According to HSE06, Ir3Co (space group I4/mmm, No. 139) (lattice fixed to that of CoPt3) has a density of states within about 0.2 eV of the Fermi energy of 0.557 states/eV per atom, a spin polarization near E_F of -16.54 % and a maximum spin magnetic moment on a single atom of 2.412 μ_B. According to rVV10, xenon (space group Fm-3m, No. 225) (under an applied pressure of 4 GPa) has a B_0 of 27 GPa. In the lab, Xe (fcc, Fm-3m) at ambient pressure shows a bulk modulus of 3.6 GPa. At the SCAN level, AuAg (space group Pm-3m) (remark: doubtful) shows a mean carrier speed at the Fermi energy of 11.74 10⁵ m/s. At the vdW-DF-C09 level, In3AgSb2Te2 (space group P-4m2, No. 115) shows a ΔE_f of -0.1 eV/atom. At the B1WC level, SnCdAg2Se3Te (space group Amm2, No. 38) (remark: doubtful: it includes the strain energy of another functional's geometry) shows a ΔE vs. Cm order of 36.93 meV atom⁻¹. At the r²SCAN level, Al6GaIn3As6Sb4 (space group C2, No. 5) shows an atomic volume of 27 Å^3/atom. At the SCAN level, Al3InAsSb3 (space group P3m1, No. 156) shows a hole effective mass (harmonic mean over directions) of 0.171 mₑ. At the MACE-MPA-0 (machine-learned potential) level, NiRbCsC2 (space group P-6m2, No. 187) (remark: without LO-TO splitting) shows a highest Γ-point phonon frequency of 1751 cm-1. According to r2SCAN+rVV10, VWTa2Te8 (space group P3m1, No. 156) (-0.8% (0001) biaxial strain) has an a-axis lattice constant of 3.608 angstrom, a unit cell dimension c of 28.25 angstrom, a volumetric mass density of 8.434 g/cc, a mean nearest-neighbor separation of 2.753 angstrom, a distance from vanadium to the closest atom in its first coordination shell of 2.710 angstrom and a longest V–neighbour distance in the first coordination sphere of 2.711 angstrom. At the PET-OMat-S (machine-learned potential) level, SnCo4Sc2Ge (space group P4/nmm, No. 129) shows a Hill-averaged shear modulus G_H of 73.50 GPa, a polycrystalline Young's modulus (Hill) of 187.9 GPa, a stiffness matrix element C11 of 242.4 GPa, a stiffness matrix element C12 of 71.99 GPa, a stiffness matrix element C13 of 103.6 GPa and a stiffness matrix element C33 of 228.1 GPa. According to r²SCAN, W5Ta4Co (space group P4/mmm) has a net magnetic moment μ of 0.2 Bohr magnetons per atom. At the LDA level, NiFe2Se4 (space group C2/m) (-1.5% biaxial strain in the (001) plane) shows a density of states within about 0.2 eV of the Fermi energy of 0.996 states/eV per atom, a spin polarization near E_F of -41.08 % and a maximum spin magnetic moment on a single atom of 1.780 μ_B. According to HSE06, Sb3AlN2As2 (space group P3m1, No. 156) has an atomic volume of 24 Å^3/atom. According to PET-OMat-S (machine-learned potential), Cr2Mo3 (space group P4/mmm, No. 123) (uniaxially strained by +2.4% along [001]) has a strain energy E_s of 8.391 meV atom⁻¹ and a uniaxial tensile stress (negative in compression) of 7.757 GPa. According to GLLB-SC, Zn6Te5S (space group I222, No. 23) has a calculated smallest direct gap of 1.014 eV. At the PBEsol level, ordered InAs0.5P0.5 (space group Pmc2_1, No. 26) shows an atomic volume of 27 Å^3/atom. According to r²SCAN, Pd6MnTa (space group P4/mmm, No. 123) has a polycrystalline transverse sound velocity of 2.666 km/s and a Debye temperature from elastic wave velocities of 359.4 K. At the PBEsol level, Bi4Au3AgO8 (space group R-3m, No. 166) shows a lowest q = 0 optical phonon frequency ν_opt (minus sign if imaginary) of -152.6 cm-1. At the r²SCAN level, C6H6BFO2 (space group P21/c) (+2% biaxial strain in the (010) plane, other dimensions held) (remark: doubtful) shows a hole effective mass (harmonic mean over directions) of 3.966 mₑ. At the HSE06 level, ordered MnAl1.5Ga1.5 (space group C222, No. 21) shows a net magnetic moment μ of 0.9 Bohr magnetons per atom. According to r²SCAN, Au4AgBa2Sb3 (space group P-4m2, No. 115) (uniaxially strained by +2.25% along [110]) has a density of states within about 0.2 eV of the Fermi energy of 0.266 states/eV per atom, a strain energy E_s of 1.420 meV atom⁻¹ and a uniaxial tensile stress (negative in compression) of 0.844 GPa. At the LDA level, InCu4Mn (space group F-43m, No. 216) (↑↑↓↓) shows a net magnetic moment μ of 0.0 Bohr magnetons per atom. At the LDA level, BiSnAg (space group I4mm, No. 107) (remark: doubtful) shows a mean carrier speed at the Fermi energy of 8.233 10⁵ m/s. According to r2SCAN+D3(BJ), Sn4S5Se2Te (space group P3m1, No. 156) (uniaxially strained by -0.75% along [11-20]) has a density of states within about 0.4 eV of the Fermi energy of 0.139 states/eV per atom, a strain energy E_s of 0.490 meV atom⁻¹ and a uniaxial tensile stress (negative in compression) of -0.762 GPa. At the PBEsol level, Pb2MgCaP4 (space group C2, No. 5) shows a calculated energy band gap of 0.5 eV. At the PBEsol level, Cr8Nb (space group I4/mmm, No. 139) shows a density of states within about 0.2 eV of the Fermi energy of 0.649 states/eV per atom. According to r²SCAN, In3GaAl3P7 (space group R3m) (+2% biaxial strain in the (0001) plane, other dimensions held) has an electron band mass of 0.16 mₑ. At the vdW-DF2 level, powellite (calcium molybdate) (under +4.5% shear between [110] and [001]) shows an electron band mass of 2.64 mₑ. At the PBEsol level, Ag2Mg3P2S (space group P4/mmm, No. 123) (under an applied pressure of 4 GPa) shows an atomic volume of 17 Å^3/atom. At the MACE-MPA-0 (machine-learned potential) level, Ta2HfC (space group Cmmm, No. 65) shows a ΔE_f of -0.4 eV/atom. According to PBEsol, Sn3MgN4 (space group I4/mmm, No. 139) has an atomic volume of 13 Å^3/atom. At the PBEsol level, InRh2Mn (space group P4/mmm, No. 123) (-2% (001) biaxial strain) shows a net magnetic moment μ of 1.1 Bohr magnetons per atom.